Simulation summary

Calculations on ZrRh (Pm-3m) with r2SCAN+rVV10 yield a net magnetization of 0.0 μ_B/atom.